DFT results

Crystal; Symmetry; System; Functional; Remark; Result
m-HfO2; -; Si_Hf–F_i pair, charge -1, C1 symmetry, local vibrational mode: the 3rd highest of 4; r2SCAN; its lab check passed, but had no case like this; "isotope shift of the harmonic wavenumber (³⁰Si in place of ²⁸Si at the defect's Si) -6.7 cm-1; isotope shift of the harmonic wavenumber (¹⁸O in place of ¹⁶O at an O 1.60 Å from the defect's Si) -24.9 cm-1"
4H-SiC; P6_3mc; Ga_Si–H_i pair, 4H polytype, charge 0, C1 symmetry, local vibrational mode: the highest of 3, mainly a stretch of C-H; r2SCAN; rough, as the stretch pulls hard on its neighbours; "isotope shift of the harmonic wavenumber (D in place of the defect's H) -795.0 cm-1; harmonic H/D wavenumber ratio (D in place of the defect's H) 1.367; isotope shift of the harmonic wavenumber (¹³C in place of ¹²C at a C 1.10 Å from the defect's H) -7.4 cm-1"
diamond cubic Si; Fd-3m; interstitial H next to interstitial O, charge +1, Cs symmetry, local vibrational mode: the 3rd highest of 4, shared by the defect's O and H; r2SCAN; -; "isotope shift of the harmonic wavenumber (¹⁸O in place of ¹⁶O at the defect's O) -38.3 cm-1; isotope shift of the harmonic wavenumber (³⁰Si in place of ²⁸Si at a Si 1.58 Å from the defect's H) -5.3 cm-1"
quartz (SiO2); P3_221; P_Si–Vac_Si pair, charge -3, C1 symmetry, local vibrational mode: the highest of 2 found about its light atoms, mainly a stretch of O-P; r2SCAN; "its lab check passed, but had no case like this; further local modes may be missing"; isotope shift of the harmonic wavenumber (¹⁸O in place of ¹⁶O at an O 1.45 Å from the defect's P) -38.7 cm-1
α-Al2O3; -; C_Al–O_i pair, charge +1, C1 symmetry, local vibrational mode: the 3rd highest of 4; r2SCAN; its lab check passed, but had no case like this; "isotope shift of the harmonic wavenumber (¹³C in place of ¹²C at the defect's C) -28.7 cm-1; isotope shift of the harmonic wavenumber (¹⁸O in place of ¹⁶O at the defect's O) -2.2 cm-1; isotope shift of the harmonic wavenumber (¹⁸O in place of ¹⁶O at an O 1.38 Å from the defect's C) -6.0 cm-1"
β-Si3N4; P6_3/m; Ge_Si–H_i pair, charge -1, Cs symmetry, local vibrational mode: the highest of 2, mainly a stretch of N-H; r2SCAN; -; "isotope shift of the harmonic wavenumber (D in place of the defect's H) -955.2 cm-1; harmonic H/D wavenumber ratio (D in place of the defect's H) 1.370; isotope shift of the harmonic wavenumber (¹⁵N in place of ¹⁴N at an N 1.01 Å from the defect's H) -7.4 cm-1"
wurtzite GaN; P6_3mc; point defect O_N, charge +1, C3v symmetry, local vibrational mode: the highest of 2, 2-fold degenerate, in a phonon gap; r2SCAN; its lab check passed, but had no case like this; isotope shift of the harmonic wavenumber (¹⁸O in place of ¹⁶O at the defect's O) -21.5 cm-1